| Crystal | Space group | Method | Result |
|---|---|---|---|
| Ag3FeBr2F6 | C2 | r²SCAN+U | Bader partial charge averaged over Ag sites 0.90 e; Bader partial charge averaged over Fe sites 2.14 e; Bader partial charge averaged over Br sites -0.25 e; Bader partial charge averaged over F sites -0.72 e |
| SmPd2Si | Pnma | r²SCAN | Bader partial charge averaged over Sm sites 1.61 e; Bader partial charge averaged over Pd sites -0.81 e; Bader partial charge averaged over Si sites 0.02 e |
| RbAuS3 | C2/c | r²SCAN+rVV10 | Bader partial charge averaged over Rb sites 0.85 e; Bader partial charge averaged over Au sites 0.05 e; Bader partial charge averaged over S sites -0.30 e |
| CrB-type YbSi | - | r²SCAN | Bader partial charge averaged over Yb sites 1.30 e; Bader partial charge averaged over Si sites -1.30 e |
| La3MgRh | C2/m | r²SCAN | Bader partial charge averaged over La sites 0.84 e; Bader partial charge averaged over Mg sites -0.71 e; Bader partial charge averaged over Rh sites -1.80 e |
| K2PdP2 | Cmcm | r²SCAN+rVV10 | Bader partial charge averaged over K sites 0.78 e; Bader partial charge averaged over Pd sites -0.23 e; Bader partial charge averaged over P sites -0.66 e |
| CsTlPbBr6 | P312 | r²SCAN+rVV10 | Bader partial charge averaged over Cs sites 0.87 e; Bader partial charge averaged over Tl sites 1.18 e; Bader partial charge averaged over Pb sites 1.21 e; Bader partial charge averaged over Br sites -0.54 e |
| C9H13N3O4 | P-1 | r²SCAN+rVV10 | Bader partial charge averaged over C sites 0.68 e; Bader partial charge averaged over H sites 0.23 e; Bader partial charge averaged over O sites -1.26 e; Bader partial charge averaged over N sites -1.35 e |